Calculated properties

compound & case & method & remark & result \\
\hline
near-interfacial V_O defect containing 2 added H atoms, a-SiO$_2$ on a-InGaZnO$_4$ & 2.2 Å into the amorphous InGaZnO4 from interface 1 & HISS & one site in one model; one charge is only metastable; the glass itself may hold the carrier; the passivant doesn't stay bonded at the defect; includes a wider rearrangement of the stack; an unsure charge correction; the same calculation in HSE06 missed its lab check & E$_t$ − E$_v$ (+4/+2), a-InGaZnO$_4$ 3.60 eV \\
interstitial H atom in the vicinity of the a-Al$_2$O$_3$/a-InGaZnO$_4$ interface & 2.1 Å into the amorphous InGaZnO4 from interface 1, bonded to 1 O at charge +1, bonded to 1 Zn at charge -1 & r2SCAN meta-GGA & one site in one model; one charge is only metastable; the same calculation in HSE06 missed its lab check & E$_t$ − E$_v$ (+1/0), a-InGaZnO$_4$ 4.99 eV; E$_t$ − E$_v$ (+1/-1), a-InGaZnO$_4$ 2.96 eV \\
oxygen vacancy near the a-HfO$_2$/a-InGaZnO$_4$ interface & 0.7 Å into the amorphous HfO2 from interface 2, at a site bonded to 2 Hf + 1 Zn & HSE06 hybrid DFT & one site in one model; one charge is only metastable; a lower structure may be missing; this method missed its lab check & E$_t$ − E$_v$ (+2/0), a-InGaZnO$_4$ 3.64 eV; (+2/0) charge transition level below the CBM of amorphous InGaZnO$_4$ -1.02 eV; E$_t$ − E$_v$ (+2/0), a-HfO$_2$ 3.13 eV; (+2/0) charge transition level below the CBM of amorphous HfO$_2$ 2.42 eV \\